CsCl-type LiHg (Pm-3m), -1.5% uniaxial strain along [110]
functional: PET-OMat-S (machine-learned potential)
strain energy: 0.771 meV/atom
applied uniaxial stress (σ > 0 for tension): -0.895 GPa

orthorhombic tridymite (silica) (C2221), (001) in-plane biaxial strain of -1%
functional: non-SCC DFTB (tight binding)
strain energy: 0.628 meV/atom
average in-plane normal stress (+ tensile, − compressive): -0.728 GPa

zinc blende indium phosphide (F-43m), (001) in-plane biaxial strain of -1.5%
functional: PBE
strain energy: 3.427 meV/atom
average in-plane normal stress (+ tensile, − compressive): -1.347 GPa

Al2NP (P3m1), -4.5% (0001) biaxial strain, out-of-plane dimension fixed
functional: r2SCAN
strain energy: 60.35 meV/atom
average in-plane normal stress (+ tensile, − compressive): -15.70 GPa

Ta2NbVO10 (Pm), (100) in-plane biaxial strain of +2%
functional: r2SCAN
remark: doubtful
strain energy: 13.85 meV/atom

PbSnSeTe (P4/mmm), +1.5% biaxial strain in the (001) plane
functional: MACE-MPA-0 (machine-learned potential)
strain energy: 4.264 meV/atom
average in-plane normal stress (+ tensile, − compressive): 1.379 GPa

Pb2HfTiO6 (Pmm2), +1% biaxial strain in the (001) plane
functional: PBE
strain energy: 1.708 meV/atom
average in-plane normal stress (+ tensile, − compressive): 1.936 GPa

In2Ga6Se5S3 (P3m1), (0001) in-plane biaxial strain of -0.75%
functional: r²SCAN+D3(BJ)
strain energy: 1.169 meV/atom
average in-plane normal stress (+ tensile, − compressive): -0.937 GPa

hexagonal Mg2Ni (P6222), +2.4% biaxial strain in the (11-20) plane, other dimensions held
functional: EAM (force field)
remark: doubtful: it relaxed to a cell whose proportions differ from the given one's by over 8%
strain energy: 8.100 meV/atom
average in-plane normal stress (+ tensile, − compressive): 2.628 GPa

24R-ZnS (R3m), +1.5% biaxial strain in the (11-20) plane
functional: PET-OMat-S (machine-learned potential)
strain energy: 3.652 meV/atom
average in-plane normal stress (+ tensile, − compressive): 1.933 GPa

W2SSe3 (P3m1), +1.5% (0001) biaxial strain, out-of-plane dimension fixed
functional: GFN1-xTB (tight binding)
strain energy: 5.389 meV/atom
average in-plane normal stress (+ tensile, − compressive): 3.041 GPa

LiAgGeS3 (P21), (001) in-plane biaxial strain of +1%
functional: PET-OMat-S (machine-learned potential)
strain energy: 0.884 meV/atom
average in-plane normal stress (+ tensile, − compressive): 0.652 GPa

PbSb2O6-type SrSb2O6 (P-31m), +3% biaxial strain in the (0001) plane, other dimensions held
functional: PBE
strain energy: 23.76 meV/atom
average in-plane normal stress (+ tensile, − compressive): 8.201 GPa

Td-tantalum iridium telluride, (001) in-plane biaxial strain of +1%
functional: r²SCAN+D3(BJ)
strain energy: 1.650 meV/atom
average in-plane normal stress (+ tensile, − compressive): 0.655 GPa

CuBiSeCl2 (Cmcm), +2.4% (001) biaxial strain, out-of-plane dimension fixed
functional: rev-vdW-DF2
strain energy: 4.481 meV/atom

Ge2Si3C5 (P3m1), (0001) in-plane biaxial strain of +3%
functional: PBE
strain energy: 30.19 meV/atom
average in-plane normal stress (+ tensile, − compressive): 13.70 GPa

ZrGeO4 (I-4m2), +4.5% biaxial strain in the (110) plane
functional: r2SCAN
strain energy: 35.78 meV/atom
average in-plane normal stress (+ tensile, − compressive): 10.10 GPa

HfWO5 (Pm), +3% (100) biaxial strain, out-of-plane dimension fixed
functional: CHGNet 0.3.0 (machine-learned potential)
strain energy: 28.00 meV/atom
average in-plane normal stress (+ tensile, − compressive): 10.08 GPa

H2PbAlO2F3 (P-1), -2.4% biaxial strain in the (001) plane
functional: PBE
strain energy: 4.335 meV/atom
average in-plane normal stress (+ tensile, − compressive): -2.565 GPa

α-sodium aluminate, (0001) in-plane biaxial strain of -2.4%
functional: PET-OMat-S (machine-learned potential)
strain energy: 14.39 meV/atom
average in-plane normal stress (+ tensile, − compressive): -10.27 GPa

Li2FeO3 (Cmc21), (100) in-plane biaxial strain of -1%
functional: PET-OMat-S (machine-learned potential)
strain energy: 0.863 meV/atom
average in-plane normal stress (+ tensile, − compressive): -1.225 GPa

MgZrRuIn (P4mm), +3% strain along [110], no Poisson relaxation
functional: PET-MAD-S 1.6 (machine-learned potential)
strain energy: 8.387 meV/atom
applied uniaxial stress (σ > 0 for tension): 4.615 GPa

LaNi2P2 (I4/mmm), +2% uniaxial strain along [110], other dimensions held
functional: PET-MAD-S 1.6 (machine-learned potential)
remark: doubtful: it relaxed to a cell whose proportions differ from the given one's by over 8%
strain energy: 3.643 meV/atom
applied uniaxial stress (σ > 0 for tension): 3.629 GPa

w-indium nitride, +3% (0001) biaxial strain, out-of-plane dimension fixed
functional: PET-OMat-S+D3(BJ) (machine-learned potential)
strain energy: 24.83 meV/atom
average in-plane normal stress (+ tensile, − compressive): 7.925 GPa

CuP2SbSe6 (P-31c), +1.6% (11-20) biaxial strain, out-of-plane dimension fixed
functional: PET-OMat-S+D3(BJ) (machine-learned potential)
strain energy: -5.888 meV/atom
average in-plane normal stress (+ tensile, − compressive): 0.315 GPa

LaNiSi (I41md), -3% (001) biaxial strain, out-of-plane dimension fixed
functional: MACE-MPA-0 (machine-learned potential)
strain energy: 20.74 meV/atom
average in-plane normal stress (+ tensile, − compressive): -5.761 GPa

4H-germanium (P63/mmc), +2.25% (10-10) biaxial strain, out-of-plane dimension fixed
functional: MACE-MPA-0 (machine-learned potential)
strain energy: 12.80 meV/atom
average in-plane normal stress (+ tensile, − compressive): 3.631 GPa

Rb2NiTe2 (Immm), +4.5% shear strain between [100] and [010]
functional: PET-MAD-S 1.6 (machine-learned potential)
strain energy: 3.839 meV/atom
τ: 0.809 GPa

Zr3TiO8 (I-42m), +0.75% biaxial strain in the (001) plane
functional: PBE
strain energy: 1.853 meV/atom
average in-plane normal stress (+ tensile, − compressive): 3.463 GPa

Si2GeO6 (C2), +0.8% biaxial strain in the (001) plane
functional: PBEsol
strain energy: 0.217 meV/atom
average in-plane normal stress (+ tensile, − compressive): 0.595 GPa

SrZrPd2Bi2 (R3m), +0.5% strain applied along the [1-100] axis
functional: PBEsol
strain energy: 0.163 meV/atom
applied uniaxial stress (σ > 0 for tension): 0.478 GPa

nickel monosilicide (Pmmn), +1.5% (001) biaxial strain, out-of-plane dimension fixed
functional: PET-OMat-S (machine-learned potential)
strain energy: 5.767 meV/atom
average in-plane normal stress (+ tensile, − compressive): 5.089 GPa